| formula | space group | system | theory | remark | result |
|---|---|---|---|---|---|
| SnO2 (space group P42/mnm) with 1.04% of the O atoms replaced by Cl (5.7×10²⁰ cm⁻³) | - | periodic array of neutral dopants, at the undoped r2SCAN lattice, site symmetry mm2, no spin-orbit coupling | TASK on r2SCAN geometries | the same calculation in HSE06 missed its lab check; another form is close in energy, and other methods may prefer it | computed ΔE_g (undoped host, same electron density, jellium background) -0.010 eV; optical gap widening in a charged cell of the undoped host with as many extra electrons and a uniform positive background 0.949 eV; optical effective mass m*_opt of the dopant-free host with as many extra electrons and a uniform neutralizing background 0.357 m_0; Drude plasma frequency of the pristine host with the same electron concentration and a uniform compensating background 1.49 eV |
| C-type Y2O3 | - | vacant Y site (VY), charge 0, spin 1/2, on the Y site with 6 O at a mean 2.28 Å, about C2 symmetry, nucleus: Y with 6 O at 2.19 to 2.61 Å, 2.61 Å from the atom with the most spin, mean of 2 alike | DFT-HSE06 | - | integrated spin magnetization in the atom's Voronoi volume -0.001 electrons; N_d↑ − N_d↓ in the atom's PAW sphere -0.001 electrons |
| layer of atomic F on the Al/Sc-terminated Al3Sc(111) surface | - | 4.6 F atoms/nm² | r2SCAN+rVV10 on rescaled rev-vdW-DF2 geometries | the same calculation in rev-vdW-DF2 missed its lab check on pure metals | mean adsorption energy per F atom (F taken from gaseous HF minus ½ H2, negative if exothermic) -1.94 eV |
| hydroxylated α-Al2O3(0001) surface with 15.3 bridging OH groups per nm² | - | Cl atom (no bond to the surface; accepting 3 H bonds from O) of reacted HCl (split into Cl (with no bond to the surface) and H (on O)), coverage 0.73 per nm² | r2SCAN+rVV10 | other products may be lower | shortest H-bond length H···A (accepted from O) 1.75 Å; height along the surface normal, measured from the adsorbate-free slab's topmost heavy atom 2.6 Å |
| hafnium zirconium oxide HfZrO4 | P-1, No. 2 | C substituting for O (CO), an ordered alloy, on the 2i site with 1 Hf + 2 Zr + 1 O neighbours at a mean 2.20 Å | DFT-r2SCAN | the spin is unsure | local magnetic moment on the C atom in charge state +3, within its PAW sphere 0.31 μ_B; local magnetic moment on the C atom in charge state +1, within its PAW sphere 0.36 μ_B; local magnetic moment on the C atom in charge state -1, within its PAW sphere 0.33 μ_B |
| NiAl intermetallic | Pm-3m, No. 221 | interstitial Cl atom (Cl_i), most stable site, Cl next to 2 Ni and 2 Al, Cl taken from Cl2 gas | RPBE on rescaled r2SCAN geometries | not checked against measurements; the small cell strains the interstitial, raising its energy | heat of solution without zero-point correction 5.47 eV; solution energy including r2SCAN zero-point energy 5.52 eV |
| α-AlF3 (01-12) surface with one additional AlF3 unit on it | - | ligand transfer F* + HCl → Cl* + HF, which hands Cl to the added Al atom (originally bonded to 5 F), 1.92 nm² cell | transition-state theory on HSE06-D3(BJ)//r2SCAN+rVV10 | r2SCAN+rVV10 missed its lab check on barriers; a higher saddle may lie on the way; the barrier may be largely the molecule's release from another site | log10 r (r in s⁻¹ per free site) from the gas phase at 1 Torr, 250 °C -3.2; log10 r (r in s⁻¹ per free site) from the gas phase at 1 Torr, 350 °C -2.2; log10 k (k in s⁻¹) at 150 °C, starting from the adsorbed state -4.8; log10 k (k in s⁻¹) at 250 °C, starting from the adsorbed state -1.3; log10 k (k in s⁻¹) at 350 °C, starting from the adsorbed state 1.1 |
| amorphous SiO2 | - | one CO molecule, at one cell's bottleneck, in a ring of 7 Si and 7 O atoms, centred 2.09 Å from the nearest atom of the undisturbed glass, closest contact C to O 2.57 Å | r2SCAN on r2SCAN+rVV10 geometries | not checked against measurements; a learned potential made the glass | gas permeation barrier, taken as the maximum insertion energy along the easiest path through the glass with respect to the free gas 0.98 eV; percolation barrier for diffusion through the glass, measured from the deepest site 1.05 eV |
| clean (0001) surface of ruthenium | - | (cyclopentadienyl)tris(dimethylamido)hafnium adsorbed on a full inhibitor layer of 1,2,4-triazole (bound by triazole → C2H3N3*; 3.8 per nm²), less one molecule per cell,, 1.57 nm² cell, gas at 10 Pa | transition-state theory on optB88-vdW//r2SCAN+rVV10 | not checked against measurements; with estimated vibrations | log10 θ_eq of the intact molecule at 250 °C, neglecting reactions -3.6 |
| clean (110) surface of molybdenum | - | reaction Mo(CO)6 → Mo(CO)5* + CO* at a full inhibitor layer of benzotriazole (bound by benzotriazole → C6H5N3*; 2.0 per nm²), 1.54 nm² cell, gas at 10 Pa | transition-state theory on r2SCAN+rVV10 | not checked against measurements; a higher saddle may lie on the way; from a constrained structure, not a true saddle; the inhibitors move aside, over an unknown barrier; with estimated vibrations | log10 of the back-reaction rate constant in s⁻¹ at 250 °C 4.8; log10(forward TOF / s⁻¹) at 250 °C, without the back reaction 4.2 |
| reaction [HfF2(OH)3(H2O)]⁻ (octahedral, singlet) → [HfF2(OH)3]⁻ (trigonal bipyramidal, singlet) in water | - | balanced by liquid water | ωB97M-V/SMD//B3LYP-D4 with no outer waters | not checked against measurements | ΔG°(25 °C) 10.2 kJ/mol |
| Si2N2O on Si(001) | - | Si dangling bond (backed by three Si, a centre of the Pb family) near the interface, 0.8 Å into the Si from interface 1, total charge 0, reaction: Si-H + H′2 → Si-H′ + HH′ | DFT-r2SCAN | one path at one site in one model; the same calculation in HSE06 missed its lab check | E(initial) w.r.t. isolated passivated site (q = 0) + gas-phase H2 0.56 eV; energy of the activated complex (ref. charge-neutral passivated site alone and free H2) 2.94 eV; relative energy of the final state (zero = neutral passivated site alone + H2 gas) 0.46 eV |